Task: estimate the r²SCAN result for SrCaAu2Sn2 (space group P-3m1) (remark: doubtful: it includes the strain energy of another functional's geometry).
Answer: ΔE_f -0.77 eV per atom

Task: estimate the LDA result for the (100) face of tetragonal CoAl3 (space group #136) (d_slab = 15.5 Å).
Answer: WF 4.49 eV

Task: estimate the HSE06 result for a sulfur dopant on an oxygen site (SO) in a sheet of LaOAt (substituted fraction x = 1/8).
Answer: electron affinity χ 2.35 eV

Task: estimate the PBEsol result for the (100) surface of RbPO3 (space group P21/c) (11.9 Å film).
Answer: surface energy γ 0.25 J m-2

Q: What does r²SCAN give for tetragonal LiCuAl2Se4 (space group #121)?
A: The G_Hill is 25.51 GPa, the isotropic Young's modulus in the Voigt–Reuss–Hill (VRH) scheme is 66.52 GPa, the elastic modulus C11 is 79.17 GPa, the elastic modulus C12 is 51.32 GPa, the elastic modulus C13 is 42.86 GPa and the elastic modulus C33 is 77.00 GPa.

Q: What does mTASK give for chalcopyrite AgGaTe2?
A: The computed largest gap near E_F is 1.152 eV and the computed electronic gap between occupied and empty levels is 1.152 eV.
As measured, AgGaTe2 (I-42d) has a band gap of 1.32 eV (chalcopyrite, 298 K, direct).

Q: What does r²SCAN give for the (101) face of tetragonal LaCu2Zn4 (space group #139) (d_slab = 4.0 Å)?
A: The WF is 4.31 eV.

Q: What does HSE06 give for a slab model of the (110) surface of MgIr4 (≈13-Å-thick layer, film plane {210} in the underlying cubic frame, outermost Ir exchanged for Pt)?
A: The electronic density of states near the Fermi level (within about 0.2 eV) is 0.644 states/eV per atom.